Simulation summary

## clean Si(001)-2×1, with one Sn atom just under the site, reaction GeH4(g) → GeH3* + H* (dissociative adsorption) at the two atoms of one dimer (bare Si and bare Si), 2.36 nm² cell
r2SCAN+rVV10 results
R(Ge-Si) in the transition-state geometry, new bond: 2.96 Å
R(H-Si) in the transition-state geometry, new bond: 1.58 Å
TS bond length of the Ge–H bond that is cleaved: 1.86 Å
ν_i(TS), lower bound: 251 cm^-1

## ferroelectric Pca2_1 Hf0.5Zr0.5O2(001) film sandwiched between Cu(110) electrodes under short-circuit conditions, 8 cation layers, ordered cation arrangement, fcc copper pseudomorphic to the film, single ferroelectric domain, abrupt junctions, P relative to centrosymmetric cubic fluorite
RPBE on r2SCAN+rVV10 geometries results
remark: the same calculation in r2SCAN+rVV10 missed its lab check; includes any change in the interface's bonding
Δφ_Bn on switching P from pointing toward the electrode to pointing away from it: -0.11 eV

## gas-phase ion-pair dissociation e⁻ + HfO(OH)2 → Hf(OH)2⁺ + O⁻ + e⁻
B2GP-PLYP-D3(BJ)//ωB97X-D3(BJ) results
remark: not checked against measurements
thermochemical onset at 0 K: 12.12 eV

## Sb adatom on suspended graphene with a 5-7 tilt grain boundary (misorientation angle 21.8°), adatom at its adsorption site, supercell with 96 sheet atoms
r2SCAN+rVV10 results
WF, atom side: 4.46 eV